First-principles data

r2SCAN gives Y₂ScZn₆ in P6/mmm an absorptive part of the interband relative permittivity at 0.5 eV of 51, an absorptive part of the interband relative permittivity at 0.75 eV of 33, an absorptive part of the interband relative permittivity at 1 eV of 16, an absorptive part of the interband relative permittivity at 1.25 eV of 20, an absorptive part of the interband relative permittivity at 1.5 eV of 17 and an absorptive part of the interband relative permittivity at 2 eV of 11.
r2SCAN predicts that Sc₂Ir in Pnma has an absorptive part of the interband relative permittivity at 0.5 eV of 51, an absorptive part of the interband relative permittivity at 0.75 eV of 35, an absorptive part of the interband relative permittivity at 1 eV of 27, an absorptive part of the interband relative permittivity at 1.25 eV of 21, an absorptive part of the interband relative permittivity at 1.5 eV of 24 and an absorptive part of the interband relative permittivity at 2 eV of 17.
r2SCAN gives Sc3MgGa2 in P-3m1 an absorptive part of the interband relative permittivity at 0.5 eV of 23, an absorptive part of the interband relative permittivity at 0.75 eV of 20, an absorptive part of the interband relative permittivity at 1 eV of 17, an absorptive part of the interband relative permittivity at 1.25 eV of 22, an absorptive part of the interband relative permittivity at 1.5 eV of 33 and an absorptive part of the interband relative permittivity at 2 eV of 25.
r2SCAN predicts that TiAs2 in I4/mcm has an absorptive part of the interband relative permittivity at 0.5 eV of 14, an absorptive part of the interband relative permittivity at 0.75 eV of 20, an absorptive part of the interband relative permittivity at 1 eV of 16, an absorptive part of the interband relative permittivity at 1.25 eV of 23, an absorptive part of the interband relative permittivity at 1.5 eV of 24 and an absorptive part of the interband relative permittivity at 2 eV of 30.
r2SCAN predicts that Pd₃Ag₈ in C2/m has an absorptive part of the interband relative permittivity at 0.5 eV of 60, an absorptive part of the interband relative permittivity at 0.75 eV of 32, an absorptive part of the interband relative permittivity at 1 eV of 9.7, an absorptive part of the interband relative permittivity at 1.25 eV of 6.7, an absorptive part of the interband relative permittivity at 1.5 eV of 8.3 and an absorptive part of the interband relative permittivity at 2 eV of 10.
r2SCAN predicts that V2CrB2 in P4/mbm has an absorptive part of the interband relative permittivity at 3 eV of 23 and an absorptive part of the interband relative permittivity at 5 eV of 11.
r2SCAN gives Rh₂GaSn in P4/mmm an absorptive part of the interband relative permittivity at 3 eV of 13 and an absorptive part of the interband relative permittivity at 5 eV of 6.2.
r2SCAN predicts that Zr₂Al₄C₅ in R3̄m has an absorptive part of the interband relative permittivity at 0.5 eV of 9.9, an absorptive part of the interband relative permittivity at 0.75 eV of 5.0, an absorptive part of the interband relative permittivity at 1 eV of 6.8, an absorptive part of the interband relative permittivity at 1.25 eV of 9.6, an absorptive part of the interband relative permittivity at 1.5 eV of 9.6 and an absorptive part of the interband relative permittivity at 2 eV of 14.
r2SCAN predicts that Sc₂ZnIn in P4/mmm has an absorptive part of the interband relative permittivity at 0.5 eV of 3.0, an absorptive part of the interband relative permittivity at 0.75 eV of 7.0, an absorptive part of the interband relative permittivity at 1 eV of 19, an absorptive part of the interband relative permittivity at 1.25 eV of 30, an absorptive part of the interband relative permittivity at 1.5 eV of 28 and an absorptive part of the interband relative permittivity at 2 eV of 20.
r2SCAN predicts that Mg₃Rh₂Pd in Cmmm has an absorptive part of the interband relative permittivity at 0.5 eV of 48, an absorptive part of the interband relative permittivity at 0.75 eV of 26, an absorptive part of the interband relative permittivity at 1 eV of 18, an absorptive part of the interband relative permittivity at 1.25 eV of 17, an absorptive part of the interband relative permittivity at 1.5 eV of 18 and an absorptive part of the interband relative permittivity at 2 eV of 17.
r2SCAN predicts that Sc₄Pd₃Pt in R3̄m has an absorptive part of the interband relative permittivity at 3 eV of 3.7 and an absorptive part of the interband relative permittivity at 5 eV of 15.
r2SCAN predicts that NbNi₃Zn₂ in P4/mmm has an absorptive part of the interband relative permittivity at 0.5 eV of 74, an absorptive part of the interband relative permittivity at 0.75 eV of 52, an absorptive part of the interband relative permittivity at 1 eV of 41, an absorptive part of the interband relative permittivity at 1.25 eV of 32, an absorptive part of the interband relative permittivity at 1.5 eV of 29 and an absorptive part of the interband relative permittivity at 2 eV of 17.
r2SCAN gives TmIn₃ in Pm3̄m an absorptive part of the interband relative permittivity at 3 eV of 9.9 and an absorptive part of the interband relative permittivity at 5 eV of 6.8.
r2SCAN gives VRh₂Al₃ in P4/mmm an absorptive part of the interband relative permittivity at 0.5 eV of 32, an absorptive part of the interband relative permittivity at 0.75 eV of 29, an absorptive part of the interband relative permittivity at 1 eV of 21, an absorptive part of the interband relative permittivity at 1.25 eV of 22, an absorptive part of the interband relative permittivity at 1.5 eV of 25 and an absorptive part of the interband relative permittivity at 2 eV of 21.
r2SCAN gives Sc2Ni4Al3 in Cmce an absorptive part of the interband relative permittivity at 0.5 eV of 90, an absorptive part of the interband relative permittivity at 0.75 eV of 62, an absorptive part of the interband relative permittivity at 1 eV of 37, an absorptive part of the interband relative permittivity at 1.25 eV of 23, an absorptive part of the interband relative permittivity at 1.5 eV of 21 and an absorptive part of the interband relative permittivity at 2 eV of 17.
r2SCAN predicts that La₃In₂Ge in P3̄m1 has an absorptive part of the interband relative permittivity at 0.5 eV of 43, an absorptive part of the interband relative permittivity at 0.75 eV of 45, an absorptive part of the interband relative permittivity at 1 eV of 39, an absorptive part of the interband relative permittivity at 1.25 eV of 34, an absorptive part of the interband relative permittivity at 1.5 eV of 38 and an absorptive part of the interband relative permittivity at 2 eV of 22.
r2SCAN predicts that Ca2Pt4AgGe3 in P-4m2 has an absorptive part of the interband relative permittivity at 3 eV of 8.6 and an absorptive part of the interband relative permittivity at 5 eV of 5.8.
r2SCAN predicts that Y₃Mg₂Pt₃In in Amm2 has an absorptive part of the interband relative permittivity at 3 eV of 8.6 and an absorptive part of the interband relative permittivity at 5 eV of 6.5.
r2SCAN predicts that Ti2V2Ni in I4/mmm has an absorptive part of the interband relative permittivity at 3 eV of 19 and an absorptive part of the interband relative permittivity at 5 eV of 7.6.
r2SCAN predicts that NbV₅Mo₄ in P4/mmm has an absorptive part of the interband relative permittivity at 3 eV of 23 and an absorptive part of the interband relative permittivity at 5 eV of 15.
r2SCAN predicts that Ag₂Au₃In in Cmmm has an absorptive part of the interband relative permittivity at 3 eV of 5.2 and an absorptive part of the interband relative permittivity at 5 eV of 4.2.
r2SCAN predicts that ordered LaCu₂Sn₁.₅Ge₀.₅ in P4̄m2 has an absorptive part of the interband relative permittivity at 0.5 eV of 73, an absorptive part of the interband relative permittivity at 0.75 eV of 34, an absorptive part of the interband relative permittivity at 1 eV of 22, an absorptive part of the interband relative permittivity at 1.25 eV of 17, an absorptive part of the interband relative permittivity at 1.5 eV of 16 and an absorptive part of the interband relative permittivity at 2 eV of 18.
r2SCAN predicts that Mn₆Ni₁₆Si₇ G-phase has an absorptive part of the interband relative permittivity at 3 eV of 13 and an absorptive part of the interband relative permittivity at 5 eV of 7.2.
r2SCAN gives Sc₇Hf in Fm3̄m an absorptive part of the interband relative permittivity at 0.5 eV of 60, an absorptive part of the interband relative permittivity at 0.75 eV of 33, an absorptive part of the interband relative permittivity at 1 eV of 27, an absorptive part of the interband relative permittivity at 1.25 eV of 26, an absorptive part of the interband relative permittivity at 1.5 eV of 21 and an absorptive part of the interband relative permittivity at 2 eV of 12.
r2SCAN gives SrRh₄Ge₆ in I4̄2m an absorptive part of the interband relative permittivity at 0.5 eV of 29, an absorptive part of the interband relative permittivity at 0.75 eV of 15, an absorptive part of the interband relative permittivity at 1 eV of 15, an absorptive part of the interband relative permittivity at 1.25 eV of 11, an absorptive part of the interband relative permittivity at 1.5 eV of 11 and an absorptive part of the interband relative permittivity at 2 eV of 20.
r2SCAN predicts that YbMnGe in P-62m has an absorptive part of the interband relative permittivity at 3 eV of 13 and an absorptive part of the interband relative permittivity at 5 eV of 8.2.
r2SCAN predicts that FePd in Pmma has an absorptive part of the interband relative permittivity at 3 eV of 13 and an absorptive part of the interband relative permittivity at 5 eV of 6.4.
r2SCAN predicts that ThAu₂Ge₂ in I4/mmm has an absorptive part of the interband relative permittivity at 3 eV of 15 and an absorptive part of the interband relative permittivity at 5 eV of 8.5.
r2SCAN predicts that Nb₂MoIr in P4/mmm has an absorptive part of the interband relative permittivity at 0.5 eV of 72, an absorptive part of the interband relative permittivity at 0.75 eV of 60, an absorptive part of the interband relative permittivity at 1 eV of 48, an absorptive part of the interband relative permittivity at 1.25 eV of 48, an absorptive part of the interband relative permittivity at 1.5 eV of 53 and an absorptive part of the interband relative permittivity at 2 eV of 35.
r²SCAN+rVV10 predicts that CaLa3N in Pm-3m has an absorptive part of the interband relative permittivity at 0.5 eV of 28, an absorptive part of the interband relative permittivity at 0.75 eV of 19, an absorptive part of the interband relative permittivity at 1 eV of 15, an absorptive part of the interband relative permittivity at 1.25 eV of 18, an absorptive part of the interband relative permittivity at 1.5 eV of 22 and an absorptive part of the interband relative permittivity at 2 eV of 13.
r2SCAN gives Ba2Pt4ZnSn3 in P-4m2 an absorptive part of the interband relative permittivity at 0.5 eV of 77, an absorptive part of the interband relative permittivity at 0.75 eV of 42, an absorptive part of the interband relative permittivity at 1 eV of 30, an absorptive part of the interband relative permittivity at 1.25 eV of 20, an absorptive part of the interband relative permittivity at 1.5 eV of 17 and an absorptive part of the interband relative permittivity at 2 eV of 14.
r2SCAN gives Ca2RhPd3Ge4 in P-4m2 an absorptive part of the interband relative permittivity at 0.5 eV of 49, an absorptive part of the interband relative permittivity at 0.75 eV of 53, an absorptive part of the interband relative permittivity at 1 eV of 39, an absorptive part of the interband relative permittivity at 1.25 eV of 33, an absorptive part of the interband relative permittivity at 1.5 eV of 22 and an absorptive part of the interband relative permittivity at 2 eV of 15.